Computed values

Compound & Space group & System & Method & Remark & Phonon-limited resistivity at 300 K [μΩ cm] \\
\hline
WHf & P4/nmm & - & PBEsol & - & 36.9 \\
SrPtAl & P-62m & on the lattice of CaPtAl & PBEsol & - & 45.9 \\
Ga2Sr & P6/mmm & lattice fixed to that of LaGa2 & r2SCAN & - & 33.7 \\
ZnTa4C2P & P-6m2 & - & PBEsol & - & 29.9 \\
RuV3 & Cmcm & - & r2SCAN & - & 10.6 \\
RuZnAs & P4/nmm & - & r2SCAN & - & 37.7 \\
ZnCu6Au & P4/mmm & lattice fixed to that of NiCu6Zn & PBEsol & - & 2.8 \\
NbWTa & Amm2 & - & r2SCAN & - & 11.5 \\
Al6NbTi & P4/mmm & - & PBEsol & - & 18.2 \\
MoRu3RhAl3 & Amm2 & - & r2SCAN & doubtful & 27.5 \\
InPd2Au2 & C2/m & - & PBEsol & - & 4.7 \\
CoPtGeSi & Pmc21 & - & PBEsol & - & 28.6 \\